compound & space group & system & theory & separation between phosphorus and its 4th closest neighboring oxygen atom [angstrom] & bond-stretching force constant k between P and its 4th closest O atom [eV/Å²] \\
\hline
monoclinic hafnia & P2₁/c & Pᵢ center, in the q = +3 charge state & HSE06 & 2.48 & -1.0 \\